Calculated properties

Formula & Case & Functional & Remark & Ground-state spin multiplicity \\
\hline
gaseous VEt4⁺ & rearranged, cation of: tetraethylvanadium & ωB97M-V//ωB97X-D3(BJ) & - & 3 \\
gaseous WH3Br2 & - & ωB97M-V//ωB97X-D3(BJ) & - & 2 \\
gaseous Mn(EtCp)(OH)⁻ & anion of: (ethylcyclopentadienyl)(hydroxo)manganese & ωB97M-V//ωB97X-D3(BJ) & spin-contaminated & 5 \\
gaseous PdCp2⁺ & cation of: bis(cyclopentadienyl)palladium & ωB97M-V//ωB97X-D3(BJ) & a structure keeps a stray imaginary mode & 2 \\